DFT results

With PET-OMAD-S (machine-learned potential), we obtain for Sn3Si5GeC3 (space group Cm, No. 8) (+3% biaxial strain in the (001) plane) a lowest optical phonon at the zone centre (negative if imaginary) of 96.63 cm⁻¹.
Calculations on LiRhIn2 (space group Fm-3m, No. 225) with GGA-PBEsol yield a calculated band gap of 0.0 eV.
Calculations on Cu3TaS2Te2 (space group Cmm2, No. 35) (-1.5% uniaxial strain along [010]) with r²SCAN yield a longest distance from S to its first shell of neighbours of 2.358 Å and a mean transverse strain of 0.273 %.
With LDA, we obtain for MoTaSe4 (space group P-6m2, No. 187) a volume of 20 Å³/atom.
With HSE, we obtain for LaMoNAs (space group P4/nmm, No. 129) a density of states within about 0.2 eV of the Fermi level of 0.450 states/eV per atom.
Calculations on Mg4PdTl (space group I422, No. 97) with GGA-PBEsol yield a lowest optical phonon at the zone centre (negative if imaginary) of 69.45 cm⁻¹.
With GGA-PBEsol, we obtain for Hf3NbC2N2 (space group P4/mmm) (remark: without LO-TO splitting) a top optical phonon of 646 cm-1.
With r2SCAN+D3(BJ)-ATM, we obtain for Mo6RuAg (space group Pm-3, No. 200) a volume of 15 Å³/atom.